We ran HSE06+D3(BJ)//r²SCAN+rVV10 on Nb_6 supported on CH3-passivated Si(111), every top-layer Si atom capped by a single CH3 (lowest-lying isomer found, unreacted with the support) (remark: the same calculation in r2SCAN+rVV10 missed its lab check; an atom lies within the surface; may include a change of the surface itself; includes the cost of raising sunken adatoms to the surface; rests on an intact structure that is metastable against reacting with the surface) and found that its binding energy per atom against isolated adatoms (positive if bound) is 0.78 eV.